compound & symmetry & case & method & normalized kinetic energy distribution (KED) weight in the mode for a neighboring N atom 1.79 Å away from the defect's Al & fraction of the mode's kinetic energy localized on the defect's Al atom & fraction of the mode's kinetic energy on a nearby Ga atom (larger contribution of 2 such atoms) & fractional contribution of a nearby gallium atom to the kinetic energy of the mode (lesser of 2 such contributions) & normalized kinetic energy distribution (KED) weight in the mode for a neighboring N atom 1.90 Å away from the defect's Al & normalized kinetic energy distribution (KED) weight in the mode for a neighboring N atom 1.91 Å away from the defect's Al \\
\hline
wurtzite GaN & #186 & Al atom occupying a Ga lattice site paired with a missing Ga atom, charge -3, C1 symmetry, local vibrational mode: the 3rd highest of 5 found about its light atoms, in a phonon gap & r²SCAN & 0.33 & 0.30 & 0.10 & 0.10 & 0.03 & 0.03 \\